[PBE+D3(BJ)] In₂CTe (space group R3m, rhombohedral), neutral In vacancy defect (3-fold site), -1% biaxial strain in the (0001) plane of the ordered structure, 28-atom supercell: calculated gap between filled and empty levels = 0.000 eV
[PBE+D3(BJ)] ordered Sn₀.₅Ge₀.₅S₂ (space group P3m1, trigonal), Sb substitutional on Sn, 1 out of 4: calculated gap between filled and empty levels = 0.000 eV
[DFT (PBE)] PbSnSTe (space group R3m), Ga substituting for Pb, 14.3% Ga: calculated gap between filled and empty levels = 0.000 eV
[HSE06 hybrid DFT] BiTeI, Si substitutional on Bi in a sheet, doped with 25% silicon, biaxially strained in-plane by +0.75%: calculated gap between filled and empty levels = 0.823 eV, net spin moment of the cell = 1 μB, largest spin moment on one atom = 0.212 μB
[r2SCAN meta-GGA] Zr₄PtPd₃Si₄ (space group Pm, monoclinic), vanadium substitutional on Zr (site 2 of 4), 1 out of 8: calculated gap between filled and empty levels = 0.000 eV
[PBE+D3(BJ)] AgInAsCl (space group I212121): calculated gap between filled and empty levels = 0.052 eV
[HSE06 hybrid DFT] PtTe₂, P substitutional on Te in a sheet, doped with 7.14% phosphorus: calculated gap between filled and empty levels = 0.494 eV, net spin moment of the cell = 1 μB, largest spin moment on one atom = 0.219 μB
[DFT (PBEsol)] SrCd₂As₂ (space group P-3m1, trigonal), Ca substitutional on Sr, 1 out of 6: calculated gap between filled and empty levels = 0.190 eV